First-principles data

Calculations on InP:Si (F-43m, N_Si = 3.1×10²⁰ cm⁻³, 1.56% of P sites) (ordered neutral dopants, r2SCAN+rVV10 lattice parameters of the pristine host, spin-orbit coupling neglected) with r2SCAN (remark: not checked against measurements) yield a penetration of the Fermi level into the valence band of 0.103 eV and a CBM position above EF of 1.116 eV.

With TASK on r²SCAN geometries, we obtain for crystalline SiGe (F-43m) containing 6.25 Al_Si impurities per hundred Si sites (1.5×10²¹ cm⁻³) (ordered alloy, periodically repeated neutral dopants, lattice constants fixed at the undoped r2SCAN values, no SOC) (remark: not checked against measurements) a VBM position above EF in the charged, jellium-compensated undoped cell with the same hole count of 0.499 eV.

Calculations on Fd-3m Ge_(1−x)Al_x with x = 1.85% (8.1×10²⁰ substitutional Al atoms per cm³) (periodic charge-neutral doping, pristine r2SCAN lattice constants, SOC not included, using the L-valley conduction band edge) with LAK on r²SCAN geometries (remark: not checked against measurements) yield an EF depth below EV (undoped host in the RBA, same hole density p) of 0.358 eV and a g(EF) of the undoped host in the rigid-band model at equal hole concentration of 3.8e+21 per eV per cm³.

With r2SCAN, we obtain for SiGe (F-43m) with B on 3.12% of the Ge sites (7.3×10²⁰ cm⁻³) (ordered alloy, periodic array of neutral dopants, at the undoped r2SCAN lattice, no spin-orbit coupling) (remark: not checked against measurements) a penetration of the Fermi level into the valence band of 0.289 eV and a CBM position above EF of 1.046 eV.

With r2SCAN, we obtain for SiGe:Ga (F-43m, N_Ga = 8.7×10²⁰ cm⁻³, 3.7% of Ge sites) (ordered alloy, periodically repeated neutral dopants, lattice constants fixed at the undoped r2SCAN values, no SOC) (remark: not checked against measurements) a penetration of the Fermi level into the valence band of 0.327 eV and a CBM position above EF of 1.036 eV.

With TASK on r²SCAN+rVV10 geometries, we obtain for 2H-MoSe2 (P63/mmc) with As on 6.25% of the Se sites (2.0×10²¹ cm⁻³) (bulk layered crystal, periodic array of neutral dopants, at the undoped r2SCAN+rVV10 lattice, no spin-orbit coupling) (remark: not checked against measurements) an EF depth below EV (undoped host in the RBA, same hole density p) of 0.478 eV and a g(EF) of the undoped host in the rigid-band model at equal hole concentration of 1.4e+22 per eV per cm³.

Calculations on InAs:Mg (F-43m, N_Mg = 6.6×10²⁰ cm⁻³, 3.7% of In sites) (ordered neutral dopants, r2SCAN+rVV10 lattice parameters of the pristine host, spin-orbit coupling neglected) with LAK on r²SCAN geometries (remark: not checked against measurements) yield a VBM position above EF in the charged, jellium-compensated undoped cell with the same hole count of 0.195 eV.

With HSE06 on r²SCAN geometries, we obtain for crystalline GaAs (F-43m) containing 6.25 Cd_Ga impurities per hundred Ga sites (1.4×10²¹ cm⁻³) (periodic neutral impurities, r2SCAN lattice of the undoped host, spin-orbit coupling neglected) (remark: not checked against measurements) a VBM position above EF in the charged, jellium-compensated undoped cell with the same hole count of 0.358 eV.

Calculations on InP:Cd (F-43m, N_Cd = 7.3×10²⁰ cm⁻³, 3.7% of In sites) (ordered neutral dopants, r2SCAN+rVV10 lattice parameters of the pristine host, spin-orbit coupling neglected) with r2SCAN (remark: not checked against measurements) yield a penetration of the Fermi level into the valence band of 0.192 eV and a CBM position above EF of 1.233 eV.

Calculations on heavily beryllium-doped GaN (P63mc, 6.25% of the gallium replaced, 2.7×10²¹ dopant atoms/cm³) (periodic neutral impurities, r2SCAN lattice of the undoped host, spin-orbit coupling neglected) with HSE06 on r²SCAN geometries (remark: not checked against measurements) yield a VBM position above EF in the charged, jellium-compensated undoped cell with the same hole count of 0.311 eV.

Calculations on GaAs (F-43m) with Si on 3.12% of the As sites (6.9×10²⁰ cm⁻³) (periodic array of neutral dopants, at the undoped r2SCAN lattice, no spin-orbit coupling) with HSE06 on r²SCAN geometries (remark: not checked against measurements) yield a penetration of the Fermi level into the valence band of 0.224 eV and a CBM position above EF of 1.492 eV.

With TASK on r²SCAN geometries, we obtain for Si3Ge (P-4m2) at a substitutional Ga doping level of 1.5×10²¹/cm³ (12.5% of Ge positions) (ordered alloy, periodically repeated neutral dopants, lattice constants fixed at the undoped r2SCAN values, no SOC) (remark: not checked against measurements) a VBM position above EF in the charged, jellium-compensated undoped cell with the same hole count of 0.478 eV.

Calculations on InP:C (F-43m, N_C = 7.3×10²⁰ cm⁻³, 3.7% of P sites) (ordered neutral dopants, r2SCAN+rVV10 lattice parameters of the pristine host, spin-orbit coupling neglected) with TASK on r²SCAN geometries (remark: not checked against measurements) yield a VBM position above EF in the charged, jellium-compensated undoped cell with the same hole count of 0.204 eV.

Calculations on the 2H polytype of WS2 (P63/mmc) with phosphorus replacing 6.25% of the sulfur (2.3×10²¹ dopant atoms per cm³) (bulk layered material, ordered neutral dopants, lattice constants fixed at pristine r2SCAN+rVV10 values, SOC neglected) with TASK on r²SCAN+rVV10 geometries (remark: not checked against measurements) yield an EF depth below EV (undoped host in the RBA, same hole density p) of 0.754 eV and a g(EF) of the undoped host in the rigid-band model at equal hole concentration of 9.5e+21 per eV per cm³.

Calculations on SiGe (F-43m) with Ga on 0.926% of the Si sites (2.2×10²⁰ cm⁻³) (ordered alloy, periodic array of neutral dopants, at the undoped r2SCAN lattice, no spin-orbit coupling) with r2SCAN (remark: not checked against measurements) yield a penetration of the Fermi level into the valence band of 0.132 eV and a CBM position above EF of 0.881 eV.

With HSE06 on r²SCAN geometries, we obtain for crystalline silicon (Fd-3m) doped to 1.5×10²¹ cm⁻³ with substitutional aluminum (3.12 atomic percent) (periodic neutral impurities, r2SCAN lattice of the undoped host, spin-orbit coupling neglected) (remark: not checked against measurements) an EF depth below EV (undoped host in the RBA, same hole density p) of 0.394 eV and a g(EF) of the undoped host in the rigid-band model at equal hole concentration of 6.3e+21 per eV per cm³.